tetragonal Fe$_{8}$Co (I4/mmm) | DFT-PBEsol | density of states N(E) averaged over approximately E$_{F}$ ± 0.4 eV: 0.854 states/eV per atom | spin polarization near the Fermi level: 23.52 % | maximum local spin moment: 2.416 μB
monoclinic Sr$_{2}$CaAg$_{2}$Al$_{7}$ (C2/m), substitutional Zn on the Al site (6-fold site), 1 in 21 | DFT-HSE06 | density of states N(E) averaged over approximately E$_{F}$ ± 0.4 eV: 0.348 states/eV per atom
NiAs-type titanium monoselenide (P6$_{3}$/mmc), substitutional Re on the Ti site, 1 in 18 | DFT-HSE06 | density of states N(E) averaged over approximately E$_{F}$ ± 0.4 eV: 0.452 states/eV per atom
tetragonal TaMoN (P4/nmm) | HISS | density of states N(E) averaged over approximately E$_{F}$ ± 0.4 eV: 0.199 states/eV per atom